Simulation summary

* titanium(IV) nitride [No. 12]: r2SCAN volumetric mass density 4.46 g/cm³, decomposition energy ΔEd (compound minus competing phases) 66 meV per atom, cohesive energy of the solid 6.38 eV atom⁻¹
* Sr16AcBi7Sc7PaO48 [No. 2]: HSE06 calculated bandgap 3.2 eV
* MgCO3 [Cmcm]: r2SCAN+rVV10 magnetization M 0.0 Bohr magnetons per atom
* NaNbSe2 [No. 194]: HSE06 calculated bandgap 1.0 eV
* Heusler Fe2TiSn, (331) surface: r2SCAN+rVV10 specific surface energy 2.1 J/m2
* zirconium dibromide [No. 2]: r2SCAN+rVV10 magnetization M 0.0 Bohr magnetons per atom
* MgBeSn2P4 [No. 82]: r2SCANh calculated bandgap 2.0 eV
* MoB2S4 [No. 156]: r2SCAN+rVV10 volumetric mass density 3.74 g/cm³, decomposition energy ΔEd (compound minus competing phases) 14 meV per atom, cohesive energy of the solid 5.11 eV atom⁻¹
* Hg13Se2 [No. 12]: r2SCAN E_f 0.0 eV atom⁻¹
* boron monosulfide [No. 12], (001) surface: r2SCAN+rVV10 specific surface energy 0.1 J/m2
* MnCo6Ni6B [No. 148]: r2SCAN E_f 0.0 eV atom⁻¹
* Sn2Ge2O7 [No. 2]: HSE06 calculated Eg (direct) 3.11 eV, calculated Eg^SOC 3.08 eV
* W3TeS5 [No. 189]: r2SCAN+rVV10 volumetric mass density 7.92 g/cm³, decomposition energy ΔEd (compound minus competing phases) 25 meV per atom, cohesive energy of the solid 5.52 eV atom⁻¹
* YIr [No. 63]: r2SCAN magnetization M 0.0 Bohr magnetons per atom
* α-Al2O3 [R-3c]: HSE06 calculated bandgap 8.1 eV; vs measured: band gap 8.7 eV (α, single crystal)
* Hf12Ti5N18 [No. 164]: r2SCAN E_f -1.8 eV atom⁻¹
* Mn3In3SnSbO12 [No. 146]: r2SCAN+U mean atomic volume 13 Å^3/atom
* K3Mn2HfO6 [No. 5], neutral point defect V_{O}: r2SCAN+U vacancy-induced change in total magnetic moment 2 μ_B
* BiRuS [No. 61], (111) surface: r2SCAN specific surface energy 1.1 J/m2
* NdMo6As2S6 [R-3]: r2SCAN E_f -0.8 eV atom⁻¹
* Nb4CN2 [No. 139], (001) surface: PBEsol specific surface energy 2.0 J/m2
* AcPS [Pnma]: r2SCAN+rVV10 volumetric mass density 6.34 g/cm³, decomposition energy ΔEd (compound minus competing phases) -48 meV per atom, cohesive energy of the solid 5.39 eV atom⁻¹
* Nd8O9Se3 [P21/m], (22-1) surface: r2SCAN (remark: on (22−1), C next to Nd, H to O) r2SCAN CH4(g) dissociative chemisorption barrier 0.39 eV, ΔE‡_diss(CH4*, r²SCAN) 0.65 eV, r2SCAN transition-state energy for CH4 dissociation 0.39 eV, r2SCAN final-state (FS) energy of CH4 split into neighbouring adsorbates 0.14 eV
* Cu5S3 [No. 12], (20-1) surface: PBEsol work function φ 5.3 eV
* OsPd8Au3Sn12 [No. 10], (031) surface: the study of adsorption in HSE06 (starting from r2SCAN's structures) ΔE_H* (HSE06) -0.48 eV, ΔE_S* (HSE06) -0.26 eV, HSE06 adsorption energy of H relative to that of S -0.22 eV
* Mg12Zn3GeSe16 [I-43m], (110) surface: r2SCAN specific surface energy 0.4 J/m2
* ZnAl2SnAs4 [No. 82]: G0W0 with spin-orbit coupling calculated bandgap 1.6 eV
* LiMgPtGa [No. 164], (0001) surface: PBEsol specific surface energy 0.6 J/m2
* VTc2As [Fm-3m], (110) surface: r2SCAN+rVV10 work function φ 4.5 eV
* Zn3CrN4 [No. 31], (010) surface, without spin polarization: r2SCAN specific surface energy 1.0 J/m2
* Mg8Ni3CdSb3Te6 [No. 156]: r2SCAN modulus of rigidity (G) 29 GPa, Young's modulus 75 GPa
* BaZr4N6 [No. 13]: r2SCAN E_f -1.7 eV atom⁻¹